Simulation summary

clean W(110) vs. a-Si3N4 bearing 4.3 NH2/nm² and 4.3 NH/nm², initial uptake of bis(ethylbenzene)molybdenum after the inhibitor aniline (100 Pa; a layer with a one-molecule gap in each cell wherever it stays), under 10 Pa of precursor / transition-state theory on rev-vdW-DF2//r2SCAN+rVV10 (no better than guessing on published processes) (remark: this method missed its lab check on sticking probabilities; first steps on ideal surfaces, not a film's selectivity; one patch of a glass that a learned potential made; the slab has a lower form; this approach missed its lab check on selectivity; uptake on Si3N4 is rough; uptake on W(110) may be too high) / log10 of the ratio of the uptake rate on W(110) to that on Si3N4 at 150 °C: 19.3 / log10 of the ratio of the uptake rate on W(110) to that on Si3N4 at 250 °C: 16.9 / log10 of the ratio of the uptake rate on W(110) to that on Si3N4 at 350 °C: 15.3